Calculated properties

## Ti₆CN₂ (space group P4₂/mnm)
DFT-r2SCAN results
reflectance (450 nm): 46 %
reflectance (550 nm): 47 %
reflectance (633 nm): 47 %
reflectance (650 nm): 47 %

## ErCu₄Ag (space group F-43m)
DFT-r2SCAN results
reflectance (450 nm): 54 %
reflectance (550 nm): 63 %
reflectance (633 nm): 57 %
reflectance (650 nm): 55 %